Task: estimate the r2SCAN result for Na$_{2}$Zn$_{3}$O$_{4}$ (C2/m, #12).
Answer: E$_{f}$ -1.59 eV atom⁻¹

Task: estimate the r2SCAN+rVV10 result for LaNiGa2 (Cmcm).
Answer: rigidity modulus 35 GPa and elastic modulus (E) 93 GPa